Simulation summary

orthorhombic SnSi3C4 (Amm2) by HSE → calculated largest energy gap near the Fermi level 1.642 eV, calculated energy separation between the highest filled and lowest empty states 1.642 eV
rock-salt AgCl (Fm-3m) by GGA-PBEsol → calculated largest energy gap near the Fermi level 0.700 eV, calculated energy separation between the highest filled and lowest empty states 0.700 eV [lab value: band gap 3.2 eV (rock-salt, 300 K, indirect)]
monoclinic SnGeSiN4 (Pm), Al_{Sn} center (site 1 of 2), 1 in 4 by HSEsol → calculated largest energy gap near the Fermi level 2.339 eV, calculated energy separation between the highest filled and lowest empty states 0.000 eV, largest single-site spin moment (m_max) 0.206 μ_B
Ge3Si13 (R3m), As substituting for Ge (site 3 of 3), 1 in 6 by mBJ → calculated largest energy gap near the Fermi level 0.728 eV, calculated energy separation between the highest filled and lowest empty states 0.000 eV
rhombohedral SnSi7 (R3m), under +1% of biaxial strain in the (0001) plane by mBJ → calculated largest energy gap near the Fermi level 0.546 eV, calculated energy separation between the highest filled and lowest empty states 0.546 eV
trigonal Zn3SSeTe (P3m1), neutral Va_{Se} center, 24-atom cell by GGA-PBE → calculated largest energy gap near the Fermi level 0.496 eV, calculated energy separation between the highest filled and lowest empty states 0.496 eV
monoclinic W2Mo2S3Se5 (Pm), neutral Va_{Se} center (site 2 of 5), 24-atom cell by HSE06@PBE → calculated largest energy gap near the Fermi level 0.730 eV, calculated energy separation between the highest filled and lowest empty states 0.730 eV
trigonal Pb2SnS2Se (P3m1), neutral Va_{Sn} center, under +1% of biaxial strain in the (0001) plane, 24-atom cell by GGA-PBE → calculated largest energy gap near the Fermi level 0.321 eV, calculated energy separation between the highest filled and lowest empty states 0.000 eV